Calculated properties

crystal, theory, remark, log10 of the forward rate constant in s⁻¹ at 200 °C, log10 of the forward rate constant in s⁻¹ at 300 °C, log10 of the forward rate constant in s⁻¹ at 400 °C, "log10(k_rev/s⁻¹) at 300 °C, per site at unit coverages"
the reaction Mo(N(CH3)2)2* → Mo(N(CH3)2)* + N(CH3)2* on Mo/N-terminated β-Mo2N(001), harmonic transition-state theory on rev-vdW-DF2, this method missed its lab check on barriers; the saddle has no imaginary mode on a rigid slab; an earlier saddle may be higher, 1.6, 3.5, 4.9, 11.2